Relaxed structures from a DFT study of Mg at the coincidence interface of Ru(0001) with N-terminated TiN(111)

They can include metastable forms and reference structures, such as a clean host or a free molecule. Learned potentials proposed many of the starting structures, and made any amorphous part.

A periodic cell (MgN52Ru95Ti39), relaxed in r2SCAN with the first 42 atoms held:
187
Lattice="10.8172 0 0 -5.4086 9.368 0 0 0 21.232" pbc="T T T"
Ti 9.142 0.447 17.533
Ti 2.053 4.12 17.533
Ti -0.006 6.266 17.526
Ti 2.904 6.96 17.526
Ti -2.039 8.423 17.533
Ti 0.849 9.133 17.526
Ti 4.146 1.973 17.613
Ti 7.047 2.635 17.568
Ti -0.863 3.334 17.613
Ti 4.995 4.84 17.568
Ti -2.886 5.515 17.568
Ti 5.872 7.684 17.613
Ti 1.249 1.207 17.658
N 6.658 4.33 18.434
N 5.812 1.442 18.498
N 8.687 2.13 18.496
N 3.737 3.673 18.496
N -1.236 5.042 18.498
N 4.58 6.506 18.498
N -3.269 7.188 18.496
N 1.652 5.78 18.646
N -0.401 7.94 18.646
N 2.496 8.638 18.646
N 2.963 0.699 18.653
N 0.832 2.946 18.653
N 5.36 9.345 18.653
Ru 1.287 4.35 20.306
Ru -1.457 8.971 20.306
Ru 3.917 9.037 20.306
Ru 2.669 1.918 20.371
Ru 5.381 1.933 20.412
Ru 8.085 2.048 20.424
Ru -0.076 2.082 20.371
Ru 3.967 4.235 20.424
Ru 6.658 4.33 20.426
Ru -1.445 4.423 20.412
Ru 2.571 6.641 20.393
Ru 5.22 6.634 20.412
Ru -2.897 6.708 20.424
Ru -0.116 6.714 20.393
Ru -4.254 8.991 20.371
Ru 1.291 9.004 20.393
Ru -0.092 0.434 1.208
Ru 2.61 0.413 1.207
Ru 5.311 0.411 1.222
Ru 8.028 0.425 1.212
Ru 3.967 2.748 1.238
Ru -1.424 2.774 1.238
Ru 1.273 2.762 1.211
Ru -2.799 5.108 1.249
Ru -0.073 5.102 1.225
Ru 2.618 5.101 1.215
Ru 5.32 5.098 1.25
Ru -1.444 7.45 1.214
Ru 1.263 7.45 1.212
Ru -4.16 7.459 1.239
Ru 3.961 7.462 1.225
Ru 6.678 2.77 1.257
Ru 1.287 4.321 3.345
Ru -0.073 6.662 3.345
Ru 2.634 6.657 3.347
Ru -1.424 8.995 3.342
Ru 3.982 9.006 3.34
Ru -0.065 1.983 3.358
Ru 2.636 1.972 3.356
Ru 5.348 1.972 3.359
Ru 8.045 1.984 3.358
Ru -1.423 4.329 3.372
Ru 3.992 4.311 3.372
Ru 6.691 4.317 3.37
Ru -2.778 6.661 3.356
Ru 5.328 6.656 3.356
Ru -4.132 9.003 3.354
Ru 1.284 9.005 3.354
Ru -0.047 0.404 5.492
Ru 2.656 0.418 5.493
Ru 5.359 0.41 5.516
Ru 8.062 0.401 5.503
Ru -1.399 2.752 5.5
Ru 1.3 2.754 5.499
Ru 4.004 2.755 5.5
Ru 6.708 2.753 5.534
Ru -2.751 5.093 5.508
Ru -0.05 5.092 5.529
Ru 2.659 5.097 5.523
Ru 5.365 5.096 5.516
Ru -4.101 7.439 5.496
Ru -1.398 7.438 5.514
Ru 1.302 7.441 5.52
Ru 4.009 7.435 5.517
Ru -0.028 1.961 7.601
Ru 2.675 1.971 7.606
Ru 5.385 1.969 7.642
Ru 8.076 1.976 7.621
Ru 1.325 4.312 7.624
Ru -2.735 6.631 7.632
Ru 5.384 6.64 7.641
Ru 2.666 6.657 7.648
Ru -4.082 8.994 7.603
Ru -1.387 8.995 7.621
Ru 4.027 8.998 7.606
Ru -1.398 4.307 7.667
Ru 4.053 4.308 7.655
Ru 6.726 4.298 7.655
Ru -0.021 6.644 7.651
Ru 1.317 9.002 7.67
Ru 1.273 2.749 9.649
Ru 8.12 0.285 9.724
Ru -0.017 0.353 9.655
Ru 5.355 0.386 9.75
Ru 2.694 0.465 9.657
Ru -1.341 2.676 9.696
Ru 3.934 2.825 9.724
Ru -0.037 5.07 9.742
Ru 2.662 5.117 9.698
Ru -3.984 7.439 9.676
Ru 1.333 7.428 9.726
Ru 4.076 7.404 9.675
Ru -1.326 7.466 9.675
Ru -2.637 5.109 9.805
Ru 5.383 5.178 9.804
Mg 6.778 2.71 10.033
N 6.633 4.381 11.363
N 1.593 5.794 11.428
N 5.76 1.466 11.482
N 8.632 2.165 11.466
N -1.277 5.093 11.471
N 4.503 6.488 11.489
N -0.433 7.958 11.482
N 2.441 8.639 11.498
N 10.747 0.041 11.63
N 2.875 0.707 11.635
N 0.801 2.922 11.602
N 3.666 3.608 11.565
N -3.397 7.25 11.601
Ti 4.562 0.243 12.548
Ti -0.479 1.74 12.486
Ti 2.446 2.393 12.511
Ti 8.275 3.892 12.512
Ti 6.157 6.023 12.492
Ti -1.718 6.778 12.527
Ti 4.095 8.182 12.535
Ti -3.818 8.916 12.508
Ti 7.459 0.975 12.551
Ti 5.337 3.111 12.555
Ti 0.366 4.609 12.567
Ti 3.248 5.279 12.551
Ti 1.214 7.456 12.578
N 9.115 0.49 13.844
N 7.035 2.667 13.817
N -0.884 3.376 13.823
N 4.964 4.824 13.812
N -2.945 5.538 13.817
N -0.038 6.264 13.826
N 2.883 6.978 13.827
N 0.796 9.147 13.827
N 1.206 1.219 13.885
N 4.127 1.945 13.851
N 2.034 4.099 13.85
N 5.792 7.7 13.857
N -2.108 8.426 13.865
Ti 5.799 1.441 15.044
Ti 8.703 2.175 15.032
Ti 3.71 3.63 15.047
Ti 6.631 4.337 15.009
Ti -1.252 5.058 15.037
Ti 1.638 5.801 15.043
Ti 4.533 6.511 15.032
Ti -3.344 7.215 15.043
Ti -0.424 7.92 15.037
Ti 2.447 8.653 15.038
Ti 10.785 0.013 15.069
Ti 2.898 0.745 15.07
Ti 0.797 2.901 15.064
N 7.477 0.969 16.239
N 5.385 3.133 16.215
N 8.306 3.854 16.213
N 3.303 5.296 16.242
N 6.222 6.023 16.214
N -1.679 6.743 16.239
N 4.561 0.252 16.254
N -0.424 1.693 16.281
N 2.469 2.402 16.286
N 0.399 4.576 16.257
N 1.233 7.457 16.264
N 4.142 8.179 16.254
N -3.768 8.91 16.28

A periodic cell (MgN52Ru95Ti39), relaxed in r2SCAN with the first 42 atoms held:
187
Lattice="10.8172 0 0 -5.4086 9.368 0 0 0 21.232" pbc="T T T"
Ti 9.142 0.447 17.533
Ti 2.053 4.12 17.533
Ti -0.006 6.266 17.526
Ti 2.904 6.96 17.526
Ti -2.039 8.423 17.533
Ti 0.849 9.133 17.526
Ti 4.146 1.973 17.613
Ti 7.047 2.635 17.568
Ti -0.863 3.334 17.613
Ti 4.995 4.84 17.568
Ti -2.886 5.515 17.568
Ti 5.872 7.684 17.613
Ti 1.249 1.207 17.658
N 6.658 4.33 18.434
N 5.812 1.442 18.498
N 8.687 2.13 18.496
N 3.737 3.673 18.496
N -1.236 5.042 18.498
N 4.58 6.506 18.498
N -3.269 7.188 18.496
N 1.652 5.78 18.646
N -0.401 7.94 18.646
N 2.496 8.638 18.646
N 2.963 0.699 18.653
N 0.832 2.946 18.653
N 5.36 9.345 18.653
Ru 1.287 4.35 20.306
Ru -1.457 8.971 20.306
Ru 3.917 9.037 20.306
Ru 2.669 1.918 20.371
Ru 5.381 1.933 20.412
Ru 8.085 2.048 20.424
Ru -0.076 2.082 20.371
Ru 3.967 4.235 20.424
Ru 6.658 4.33 20.426
Ru -1.445 4.423 20.412
Ru 2.571 6.641 20.393
Ru 5.22 6.634 20.412
Ru -2.897 6.708 20.424
Ru -0.116 6.714 20.393
Ru -4.254 8.991 20.371
Ru 1.291 9.004 20.393
Ru -0.108 0.435 1.212
Ru 2.596 0.419 1.212
Ru 5.293 0.413 1.221
Ru 8.015 0.429 1.21
Ru -1.439 2.776 1.24
Ru 1.259 2.769 1.212
Ru 3.95 2.751 1.24
Ru 6.662 2.774 1.249
Ru -2.814 5.112 1.249
Ru -0.086 5.107 1.221
Ru 2.6 5.105 1.21
Ru 5.307 5.105 1.249
Ru -4.175 7.465 1.24
Ru -1.461 7.457 1.209
Ru 1.248 7.453 1.219
Ru 3.947 7.471 1.221
Ru -0.105 6.672 3.348
Ru 2.601 6.669 3.347
Ru 1.251 9.014 3.347
Ru -0.099 1.992 3.36
Ru 2.603 1.981 3.36
Ru 5.314 1.981 3.356
Ru 8.012 1.991 3.352
Ru -1.454 4.34 3.357
Ru 1.256 4.333 3.357
Ru 3.957 4.324 3.352
Ru 6.658 4.329 3.359
Ru -2.812 6.67 3.352
Ru 5.295 6.666 3.356
Ru -4.166 9.013 3.359
Ru -1.456 9.004 3.357
Ru 3.946 9.018 3.356
Ru -0.104 0.422 5.504
Ru 2.604 0.429 5.505
Ru 5.298 0.43 5.518
Ru 8.005 0.425 5.512
Ru -1.455 2.763 5.496
Ru 1.244 2.771 5.505
Ru 3.946 2.77 5.495
Ru 6.649 2.774 5.502
Ru -2.808 5.102 5.503
Ru -0.104 5.104 5.518
Ru 2.601 5.114 5.511
Ru 5.313 5.115 5.503
Ru -1.453 7.45 5.512
Ru -4.157 7.457 5.496
Ru 1.248 7.452 5.542
Ru 3.958 7.457 5.517
Ru -0.104 1.981 7.608
Ru 2.596 1.989 7.608
Ru 5.307 2 7.645
Ru 7.988 2.005 7.627
Ru -1.469 4.323 7.644
Ru 1.26 4.333 7.621
Ru 3.98 4.337 7.627
Ru -2.814 6.643 7.627
Ru -0.086 6.674 7.644
Ru 2.589 6.685 7.643
Ru 5.316 6.662 7.643
Ru -4.156 9.015 7.608
Ru -1.458 9 7.622
Ru 1.241 8.996 7.644
Ru 3.944 9.021 7.622
Ru 6.657 4.328 7.677
Ru -0.079 0.378 9.661
Ru 8.014 0.414 9.708
Ru 2.627 0.472 9.661
Ru 5.263 0.499 9.715
Ru -1.492 2.673 9.678
Ru 1.195 2.77 9.661
Ru 3.89 2.845 9.677
Ru -0.15 5.037 9.712
Ru 2.59 5.111 9.707
Ru 4.038 7.447 9.711
Ru -4.062 7.467 9.677
Ru -1.452 7.462 9.707
Ru 6.589 2.72 9.785
Ru -2.734 5.072 9.781
Ru 5.298 5.193 9.782
Mg 1.248 7.451 10.032
N 6.659 4.329 11.292
N 5.856 1.43 11.482
N -1.244 5.088 11.483
N 1.636 5.811 11.466
N 4.547 6.477 11.482
N -0.366 7.944 11.463
N 2.478 8.608 11.465
N 10.789 0.022 11.632
N 2.917 0.694 11.631
N 8.77 2.153 11.565
N 0.86 2.909 11.632
N 3.717 3.593 11.564
N -3.326 7.248 11.564
Ti 4.601 0.225 12.543
Ti 7.529 0.954 12.533
Ti -0.394 1.718 12.515
Ti 2.514 2.377 12.512
Ti 5.417 3.1 12.486
Ti 8.347 3.872 12.485
Ti 0.428 4.602 12.541
Ti 3.298 5.267 12.533
Ti 6.215 6.024 12.484
Ti -1.667 6.774 12.535
Ti 4.131 8.167 12.54
Ti -3.777 8.898 12.514
Ti 1.25 7.455 12.683
N 4.169 1.941 13.841
N 7.067 2.658 13.802
N -0.844 3.371 13.841
N 5.005 4.814 13.802
N -2.914 5.522 13.802
N -0.01 6.246 13.838
N 2.925 6.967 13.838
N 5.832 7.681 13.84
N 0.833 9.148 13.839
N 9.153 0.475 13.853
N 1.249 1.208 13.898
N 2.072 4.097 13.853
N -2.068 8.42 13.853
Ti 5.824 1.427 15.031
Ti 8.73 2.167 15.038
Ti 3.747 3.618 15.038
Ti 6.658 4.331 15
Ti -1.228 5.06 15.03
Ti 4.561 6.505 15.03
Ti -3.321 7.207 15.038
Ti 2.92 0.732 15.072
Ti 0.826 2.895 15.072
Ti 1.67 5.794 15.053
Ti -0.4 7.919 15.054
Ti 2.477 8.649 15.053
Ti -5.408 9.367 15.072
N 7.495 0.967 16.242
N 5.407 3.131 16.209
N 8.323 3.847 16.209
N 3.326 5.287 16.241
N 6.245 6.014 16.209
N -1.664 6.738 16.242
N 4.578 0.25 16.257
N -0.404 1.687 16.283
N 2.491 2.399 16.283
N 0.415 4.57 16.257
N 1.249 7.453 16.272
N 4.164 8.172 16.257
N -3.748 8.905 16.284

A periodic cell (MgN52Ru95Ti39), relaxed in r2SCAN with the first 42 atoms held:
187
Lattice="10.8172 0 0 -5.4086 9.368 0 0 0 21.232" pbc="T T T"
Ti 9.142 0.447 17.533
Ti 2.053 4.12 17.533
Ti -0.006 6.266 17.526
Ti 2.904 6.96 17.526
Ti -2.039 8.423 17.533
Ti 0.849 9.133 17.526
Ti 4.146 1.973 17.613
Ti 7.047 2.635 17.568
Ti -0.863 3.334 17.613
Ti 4.995 4.84 17.568
Ti -2.886 5.515 17.568
Ti 5.872 7.684 17.613
Ti 1.249 1.207 17.658
N 6.658 4.33 18.434
N 5.812 1.442 18.498
N 8.687 2.13 18.496
N 3.737 3.673 18.496
N -1.236 5.042 18.498
N 4.58 6.506 18.498
N -3.269 7.188 18.496
N 1.652 5.78 18.646
N -0.401 7.94 18.646
N 2.496 8.638 18.646
N 2.963 0.699 18.653
N 0.832 2.946 18.653
N 5.36 9.345 18.653
Ru 1.287 4.35 20.306
Ru -1.457 8.971 20.306
Ru 3.917 9.037 20.306
Ru 2.669 1.918 20.371
Ru 5.381 1.933 20.412
Ru 8.085 2.048 20.424
Ru -0.076 2.082 20.371
Ru 3.967 4.235 20.424
Ru 6.658 4.33 20.426
Ru -1.445 4.423 20.412
Ru 2.571 6.641 20.393
Ru 5.22 6.634 20.412
Ru -2.897 6.708 20.424
Ru -0.116 6.714 20.393
Ru -4.254 8.991 20.371
Ru 1.291 9.004 20.393
Ru 2.613 0.439 1.207
Ru 5.314 0.436 1.222
Ru 8.033 0.45 1.212
Ru -0.089 0.46 1.209
Ru -1.42 2.797 1.249
Ru 1.276 2.791 1.206
Ru 3.969 2.774 1.241
Ru 6.682 2.797 1.249
Ru -2.798 5.133 1.249
Ru -0.068 5.128 1.222
Ru 2.618 5.128 1.216
Ru -4.157 7.484 1.242
Ru -1.443 7.477 1.211
Ru 1.268 7.473 1.21
Ru 3.966 7.493 1.225
Ru 5.327 5.126 1.254
Ru -0.064 6.72 3.339
Ru 2.641 6.717 3.348
Ru -1.419 9.053 3.337
Ru 1.293 9.06 3.34
Ru -0.06 2.043 3.366
Ru 2.642 2.029 3.355
Ru 5.353 2.03 3.355
Ru 8.055 2.04 3.359
Ru -1.414 4.384 3.362
Ru 1.292 4.379 3.359
Ru 3.995 4.373 3.359
Ru 6.699 4.377 3.378
Ru -2.776 6.716 3.355
Ru 5.335 6.713 3.363
Ru -4.128 9.059 3.356
Ru 3.988 9.069 3.356
Ru -0.038 0.493 5.502
Ru 2.669 0.504 5.489
Ru 5.372 0.51 5.506
Ru 8.076 0.508 5.519
Ru -1.389 2.848 5.532
Ru 1.315 2.848 5.497
Ru 4.017 2.85 5.493
Ru 6.72 2.853 5.502
Ru -2.741 5.187 5.509
Ru -0.03 5.194 5.516
Ru 2.663 5.189 5.524
Ru 5.384 5.193 5.525
Ru -4.089 7.531 5.502
Ru -1.384 7.532 5.501
Ru 1.318 7.535 5.512
Ru 4.022 7.54 5.532
Ru -0.021 2.087 7.611
Ru 2.696 2.081 7.59
Ru 5.397 2.104 7.63
Ru 8.086 2.11 7.639
Ru -1.376 4.436 7.644
Ru 1.323 4.427 7.646
Ru 4.059 4.439 7.628
Ru -2.718 6.75 7.634
Ru -0.004 6.773 7.641
Ru 2.69 6.784 7.644
Ru 5.391 6.769 7.649
Ru -4.062 9.115 7.597
Ru -1.372 9.113 7.601
Ru 1.344 9.126 7.647
Ru 6.764 4.428 7.691
Ru 4.028 9.143 7.655
Ru 0.037 0.43 9.677
Ru 2.714 0.563 9.653
Ru 5.402 0.615 9.668
Ru 1.352 2.851 9.664
Ru 3.987 2.955 9.667
Ru 2.664 5.238 9.679
Ru 4.066 7.544 9.71
Ru -3.975 7.574 9.666
Ru -1.268 7.606 9.684
Ru 1.386 7.62 9.696
Ru 8.089 0.531 9.789
Ru 6.641 2.901 9.801
Ru -2.666 5.295 9.816
Ru 0.098 5.298 9.791
Ru 5.398 5.3 9.79
Mg -1.278 2.95 9.944
N 6.574 4.296 11.358
N -1.291 4.904 11.362
N 1.581 5.702 11.441
N 2.455 8.55 11.449
N 5.793 1.356 11.532
N 8.671 2.001 11.506
N 4.504 6.423 11.471
N -0.457 7.857 11.543
N 2.859 0.656 11.64
N 0.755 2.82 11.583
N 3.686 3.533 11.591
N -3.418 7.168 11.574
N 5.345 9.315 11.618
Ti 4.526 0.153 12.518
Ti 2.438 2.346 12.506
Ti 5.36 3.011 12.501
Ti 8.264 3.767 12.527
Ti 3.25 5.215 12.545
Ti 6.151 5.931 12.523
Ti -1.739 6.658 12.469
Ti -3.817 8.832 12.514
Ti 7.47 0.866 12.565
Ti -0.458 1.617 12.557
Ti 0.367 4.509 12.561
Ti 1.2 7.392 12.571
Ti 4.107 8.087 12.569
N 7.029 2.599 13.809
N -0.889 3.314 13.832
N 2.024 4.039 13.843
N 4.954 4.766 13.822
N -2.948 5.465 13.793
N -0.049 6.191 13.812
N 2.871 6.915 13.825
N 0.788 9.081 13.836
N 9.112 0.422 13.857
N 1.209 1.157 13.89
N 4.12 1.889 13.854
N 5.794 7.637 13.852
N -2.11 8.36 13.851
Ti 5.795 1.393 15.034
Ti 8.701 2.125 15.04
Ti 3.709 3.588 15.041
Ti 6.623 4.29 15.013
Ti -1.266 5.01 15.026
Ti 1.636 5.749 15.037
Ti 4.527 6.472 15.044
Ti -3.349 7.158 15.024
Ti -0.428 7.867 15.03
Ti 2.45 8.597 15.041
Ti 2.881 0.7 15.07
Ti 0.783 2.853 15.073
Ti 5.376 9.329 15.082
N 4.558 0.217 16.247
N 7.473 0.935 16.241
N 5.38 3.096 16.213
N 8.299 3.819 16.211
N 3.3 5.266 16.242
N 6.221 5.988 16.212
N -1.683 6.709 16.234
N -0.422 1.662 16.29
N 2.468 2.372 16.284
N 0.393 4.548 16.254
N 1.227 7.428 16.261
N 4.14 8.147 16.262
N -3.764 8.877 16.28

A periodic cell (MgN52Ru95Ti39), relaxed in r2SCAN with the first 42 atoms held:
187
Lattice="10.8172 0 0 -5.4086 9.368 0 0 0 21.232" pbc="T T T"
Ti 9.142 0.447 17.533
Ti 2.053 4.12 17.533
Ti -0.006 6.266 17.526
Ti 2.904 6.96 17.526
Ti -2.039 8.423 17.533
Ti 0.849 9.133 17.526
Ti 4.146 1.973 17.613
Ti 7.047 2.635 17.568
Ti -0.863 3.334 17.613
Ti 4.995 4.84 17.568
Ti -2.886 5.515 17.568
Ti 5.872 7.684 17.613
Ti 1.249 1.207 17.658
N 6.658 4.33 18.434
N 5.812 1.442 18.498
N 8.687 2.13 18.496
N 3.737 3.673 18.496
N -1.236 5.042 18.498
N 4.58 6.506 18.498
N -3.269 7.188 18.496
N 1.652 5.78 18.646
N -0.401 7.94 18.646
N 2.496 8.638 18.646
N 2.963 0.699 18.653
N 0.832 2.946 18.653
N 5.36 9.345 18.653
Ru 1.287 4.35 20.306
Ru -1.457 8.971 20.306
Ru 3.917 9.037 20.306
Ru 2.669 1.918 20.371
Ru 5.381 1.933 20.412
Ru 8.085 2.048 20.424
Ru -0.076 2.082 20.371
Ru 3.967 4.235 20.424
Ru 6.658 4.33 20.426
Ru -1.445 4.423 20.412
Ru 2.571 6.641 20.393
Ru 5.22 6.634 20.412
Ru -2.897 6.708 20.424
Ru -0.116 6.714 20.393
Ru -4.254 8.991 20.371
Ru 1.291 9.004 20.393
Ru -0.108 0.449 1.208
Ru 2.594 0.429 1.21
Ru 5.296 0.425 1.222
Ru 8.013 0.44 1.222
Ru -1.438 2.785 1.238
Ru 1.257 2.777 1.211
Ru 3.953 2.761 1.241
Ru 6.662 2.783 1.249
Ru -2.814 5.121 1.246
Ru -0.085 5.117 1.223
Ru 2.602 5.117 1.215
Ru 5.306 5.114 1.249
Ru -4.174 7.474 1.238
Ru -1.459 7.465 1.209
Ru 1.25 7.462 1.208
Ru 3.947 7.477 1.221
Ru 1.256 4.352 3.349
Ru -2.811 6.689 3.348
Ru -0.103 6.692 3.339
Ru -1.456 9.027 3.339
Ru 1.254 9.037 3.346
Ru 3.949 9.04 3.347
Ru -0.1 2.013 3.372
Ru 2.604 2.003 3.357
Ru 5.318 2.002 3.37
Ru 8.014 2.011 3.358
Ru 3.958 4.347 3.357
Ru -1.452 4.361 3.355
Ru 6.658 4.35 3.361
Ru 2.602 6.694 3.358
Ru 5.298 6.686 3.354
Ru -4.165 9.034 3.353
Ru -0.099 0.457 5.496
Ru 2.605 0.468 5.488
Ru 5.306 0.464 5.518
Ru 8.007 0.462 5.544
Ru -1.454 2.802 5.5
Ru 1.242 2.801 5.505
Ru 3.949 2.809 5.499
Ru 6.652 2.812 5.508
Ru -2.804 5.14 5.498
Ru -0.099 5.144 5.52
Ru 2.6 5.157 5.518
Ru 5.312 5.151 5.507
Ru -4.151 7.487 5.495
Ru -1.446 7.485 5.501
Ru 1.253 7.489 5.515
Ru 3.955 7.487 5.513
Ru -0.111 2.023 7.616
Ru 2.601 2.037 7.601
Ru 5.307 2.05 7.64
Ru 7.994 2.035 7.641
Ru -1.456 4.379 7.645
Ru 1.26 4.369 7.617
Ru 3.97 4.391 7.625
Ru -2.797 6.69 7.625
Ru 5.316 6.716 7.641
Ru -4.135 9.051 7.591
Ru -1.464 9.05 7.592
Ru 1.258 9.061 7.649
Ru 3.952 9.062 7.617
Ru 6.662 4.38 7.665
Ru -0.078 6.718 7.652
Ru 2.597 6.756 7.673
Ru 2.645 0.516 9.643
Ru -0.015 0.411 9.651
Ru 5.261 0.548 9.685
Ru -1.436 2.774 9.722
Ru 1.197 2.801 9.656
Ru 3.883 2.917 9.679
Ru -0.118 5.13 9.705
Ru 2.552 5.198 9.682
Ru 5.304 5.247 9.745
Ru -4.043 7.503 9.681
Ru -1.39 7.539 9.669
Ru 4.019 7.458 9.73
Ru 6.529 2.871 9.796
Ru -2.747 5.115 9.768
Ru 1.231 7.511 9.846
Mg 8.029 0.531 9.958
N 6.643 4.323 11.352
N 5.92 1.372 11.465
N 8.703 2.069 11.516
N -1.235 5.061 11.472
N 1.661 5.757 11.489
N 4.535 6.45 11.489
N -0.374 7.901 11.464
N 2.478 8.54 11.475
N 2.922 0.671 11.627
N 0.855 2.887 11.626
N 3.739 3.55 11.598
N -3.361 7.224 11.576
N 5.36 9.364 11.611
Ti 4.604 0.203 12.533
Ti -0.416 1.686 12.491
Ti 2.504 2.354 12.509
Ti 5.432 3.042 12.466
Ti 8.347 3.836 12.455
Ti 0.429 4.579 12.548
Ti 3.309 5.232 12.546
Ti 6.204 5.987 12.502
Ti -1.682 6.738 12.518
Ti -3.783 8.882 12.503
Ti 1.256 7.418 12.607
Ti 4.128 8.133 12.55
Ti 7.515 0.922 12.675
N 4.175 1.911 13.842
N 7.068 2.634 13.812
N -0.852 3.344 13.829
N 5 4.79 13.817
N -2.914 5.499 13.796
N -0.011 6.222 13.834
N 2.917 6.941 13.847
N 5.822 7.663 13.845
N -2.074 8.397 13.846
N 0.826 9.106 13.842
N 9.167 0.454 13.863
N 1.246 1.188 13.886
N 2.07 4.069 13.86
Ti 8.737 2.148 15.048
Ti 3.749 3.599 15.036
Ti 6.662 4.297 14.988
Ti -1.237 5.038 15.028
Ti -3.321 7.192 15.036
Ti -0.394 7.902 15.034
Ti 2.917 0.708 15.068
Ti 5.816 1.406 15.051
Ti 0.826 2.873 15.07
Ti 1.666 5.769 15.052
Ti 4.566 6.491 15.051
Ti 2.476 8.624 15.061
Ti 5.396 9.355 15.063
N 7.495 0.953 16.247
N 5.404 3.114 16.213
N 8.326 3.837 16.212
N 3.325 5.274 16.24
N 6.243 6.004 16.207
N -1.667 6.725 16.236
N 4.574 0.234 16.257
N -0.401 1.679 16.288
N 2.488 2.386 16.282
N 0.414 4.56 16.254
N 1.246 7.439 16.27
N 4.163 8.159 16.262
N -3.746 8.892 16.282
